DFT results

Formula; System; Theory; Remark; I_IR per cell (in-plane, x + y) [km/mol]
(101) surface of α-cristobalite SiO2 with 4.9 Q³ silanols/nm²; "band of the O-H stretch of weakly hydrogen-bonded OH bonded to Si (the 3rd highest in wavenumber of 3 such; one mode per cell) at the reacting site after the step Hf-O-H* + HfCl4 → Hf-O-HfCl3* + HCl (earlier: HfCl4 binds at O-H and loses Cl as HCl, then H2O replaces the grafted group's Cl with OH, releasing HCl (three times)), cell covering 1.6 square nanometres"; PBEsol; "not checked against measurements; the product may have lower forms; rough, from few k-points"; 290